Simulation summary

1. solid Cu(C13H25N2)(C8H18Si2) (C13H25N2 has SMILES CC(=CC(C)=NCC(C)C)[N-]CC(C)C, C8H18Si2 has SMILES C[Si](C)(C)C#C[Si](C)(C)C), molecular crystal, space group P-1, 2 formula units per primitive cell: PBE0-D4//rev-vdW-DF2 (remark: the same calculation in rev-vdW-DF2 missed its lab check on differences between like compounds; melting and decomposition are ignored; this method overstates metal-organics' vapor pressures, on average over tenfold; a very soft mode may overstate the entropy and pressure) decimal logarithm of the saturated vapour pressure in Pa at 25 °C -1.9, decimal logarithm of the saturated vapour pressure in Pa at 100 °C 2.4, decimal logarithm of the saturated vapour pressure in Pa at 150 °C 4.3, decimal logarithm of the saturated vapour pressure in Pa at 200 °C 5.9, sublimation point at 1 Torr 368 K
2. solid Zn4(dmae)4(Me)4, molecular solid crystallizing in P42/n, primitive cell containing 2 formula units: r²SCAN+rVV10//rev-vdW-DF2 (remark: the same calculation in rev-vdW-DF2 missed its lab check on differences between like compounds; melting and decomposition are ignored) decimal logarithm of the saturated vapour pressure in Pa at 25 °C -8.8, decimal logarithm of the saturated vapour pressure in Pa at 150 °C -1.4, decimal logarithm of the saturated vapour pressure in Pa at 200 °C 0.4, decimal logarithm of the saturated vapour pressure in Pa at 250 °C 2.0, sublimation point at 1 Torr 529 K
3. solid Ti(C5H5)(NMe2)2Cl, molecular solid crystallizing in P21/c, primitive cell containing 4 formula units: r²SCAN-D4//rev-vdW-DF2 (remark: the same calculation in rev-vdW-DF2 missed its lab check on differences between like compounds; melting and decomposition are ignored; this method overstates metal-organics' vapor pressures, on average over tenfold) decimal logarithm of the saturated vapour pressure in Pa at 25 °C 1.3, decimal logarithm of the saturated vapour pressure in Pa at 75 °C 3.4, decimal logarithm of the saturated vapour pressure in Pa at 125 °C 5.0, sublimation point at 1 Torr 315 K
4. solid IrF6, molecular crystal, space group Pnma, 4 formula units per primitive cell: PBE0-D4//rev-vdW-DF2 (remark: the same calculation in rev-vdW-DF2 missed its lab check on differences between like compounds; melting and decomposition are ignored) decimal logarithm of the saturated vapour pressure in Pa at -150 °C -1.4, decimal logarithm of the saturated vapour pressure in Pa at -100 °C 2.8, decimal logarithm of the saturated vapour pressure in Pa at -50 °C 5.1, decimal logarithm of the saturated vapour pressure in Pa at 25 °C 7.1, sublimation point at 1 Torr 162 K
5. solid WOCl4, chain structure, space group I4, 1 formula unit per primitive cell: r²SCAN+rVV10//rev-vdW-DF2 (remark: the same calculation in rev-vdW-DF2 missed its lab check on differences between like compounds; melting and decomposition are ignored) decimal logarithm of the saturated vapour pressure in Pa at 25 °C -3.0, decimal logarithm of the saturated vapour pressure in Pa at 75 °C -0.3, decimal logarithm of the saturated vapour pressure in Pa at 125 °C 1.6, decimal logarithm of the saturated vapour pressure in Pa at 175 °C 3.1, sublimation point at 1 Torr 413 K
6. solid Rh(C5Me5)(cod), hypothetical molecular crystal built by substitution into the Co analogue's structure, P21/c, 4 f.u. per primitive cell: r²SCAN+rVV10//rev-vdW-DF2 (remark: the same calculation in rev-vdW-DF2 missed its lab check on differences between like compounds; melting and decomposition are ignored; a very soft mode may overstate the entropy and pressure) decimal logarithm of the saturated vapour pressure in Pa at 25 °C -3.2, decimal logarithm of the saturated vapour pressure in Pa at 75 °C -0.4, decimal logarithm of the saturated vapour pressure in Pa at 125 °C 1.7, decimal logarithm of the saturated vapour pressure in Pa at 175 °C 3.3, sublimation point at 1 Torr 409 K
7. Mn(C5H5)(CO)3 in solid form, molecular solid crystallizing in P21/c, primitive cell containing 4 formula units: r²SCAN-D4//rev-vdW-DF2 (remark: the same calculation in rev-vdW-DF2 missed its lab check on differences between like compounds; melting and decomposition are ignored; this method overstates metal-organics' vapor pressures, on average over tenfold; a very soft mode may overstate the entropy and pressure) decimal logarithm of the saturated vapour pressure in Pa at 0 °C 1.0, decimal logarithm of the saturated vapour pressure in Pa at 25 °C 2.2, decimal logarithm of the saturated vapour pressure in Pa at 50 °C 3.2, decimal logarithm of the saturated vapour pressure in Pa at 100 °C 4.7, sublimation point at 1 Torr 297 K
8. solid CrO2F2, layered structure, space group P21/c, 4 formula units per primitive cell: r²SCAN-D4//rev-vdW-DF2 (remark: the same calculation in rev-vdW-DF2 missed its lab check on differences between like compounds; melting and decomposition are ignored; the volume may be wrong, to judge by measurements; the crystal's bond lengths may be wrong, to judge by measurements) decimal logarithm of the saturated vapour pressure in Pa at -175 °C -5.1, decimal logarithm of the saturated vapour pressure in Pa at -125 °C 1.5, decimal logarithm of the saturated vapour pressure in Pa at 25 °C 7.7, sublimation point at 1 Torr 156 K